Calculated properties

Within HSE06-D3(BJ)//r²SCAN+rVV10, H2 adsorbed on a full inhibitor layer of (diethylamino)trimethylsilane (bound by SiMe3(NEt2) + H* → SiC3H9* + C4H11N; 0.7 per nm²) on SiOCH, modeled as methylated amorphous SiO2 with 2.8 Si-CH3 and 1.4 OH per nm² (1.45 nm² of surface per supercell) (remark: r2SCAN+rVV10 missed its lab check on layers' densities and losses; one patch of a glass that a learned potential made; the slab may have a lower form) is found to have a molecular adsorption energy, E(surface + molecule) − E(surface) − E(molecule) of -0.09 eV.
Within optB88-vdW//r²SCAN+rVV10, tricarbonyl(2,3-dimethylbutadiene)ruthenium adsorbed on a full inhibitor layer of acetylacetone (enol) (bound by Hacac + NH2* → C5H7O2* + NH3; 3.4 per nm²) on amorphous Si3N4 with 4.3 NH2 and 4.3 NH per nm² (1.16 nm² cell) (remark: not checked against measurements; one patch of a glass that a learned potential made; the slab has a lower form) is found to have a molecular adsorption energy, E(surface + molecule) − E(surface) − E(molecule) of -0.77 eV.
Within optB88-vdW//r²SCAN+rVV10, Mo(CO)6 adsorbed on a full inhibitor layer of hexafluoroacetylacetone (enol) (bound by Hhfac + OH* → C5HO2F6* + H2O; 2.7 per nm²), less one molecule per cell, on amorphous Al2O3 surface bearing 7.2 OH groups per nm² (1.11 nm² of surface per supercell) (remark: not checked against measurements; one patch of a glass that a learned potential made; the slab has a lower form) is found to have a molecular adsorption energy, E(surface + molecule) − E(surface) − E(molecule) of -0.71 eV.
Within rev-vdW-DF2//r²SCAN+rVV10, tetrakis(ethylmethylamido)hafnium adsorbed on a full inhibitor layer of ethanol (bound by EtOH → C2H5O* + ½ H2; 6.7 per nm²), less one molecule per cell, on W(110) (clean surface) (1.48 nm² of surface per supercell) (remark: not checked against measurements; the reference layer relaxed to a lower form) is found to have a molecular adsorption energy, E(surface + molecule) − E(surface) − E(molecule) of -0.72 eV.
Within rev-vdW-DF2//r²SCAN+rVV10, MoO2Cl2 adsorbed on Ru(0001) (clean surface) (1.01 nm² of surface per supercell) (remark: this method missed its lab check on desorption; the adsorbed molecule has a nearly broken bond) is found to have a molecular adsorption energy, E(surface + molecule) − E(surface) − E(molecule) of -3.06 eV.